Computed values

PBEsol run on In2BP3 (I-4m2), uniaxial strain ε = +3% along [001] finished: min. optical phonon freq. at Γ (imag. as negative) = 50.50 cm^-1, κl,avg (300 K) = 14.09 W m⁻¹ K⁻¹, lattice thermal conductivity κ⊥ (normal to c) at 300 K = 15.48 W m⁻¹ K⁻¹, Tr(κL)/3 at 300 K with zero isotopic mass variance = 14.16 W m⁻¹ K⁻¹